Simulation summary

InGaZnO4 in P2/m, Zn on In's site, Ga and Zn ordered in rows, charge 0, spin 1/2, on the In site with 6 O at a mean 2.19 Å, about C2h symmetry, nucleus: In with 6 O at 2.16 to 2.23 Å, 2.18 Å from the atom with the most spin, mean of 4 alike | r2SCAN on HSE06 geometries | e²Qq/h of ¹¹⁵In: 132 MHz | atomic spin population (Voronoi partitioning): -0.001 electrons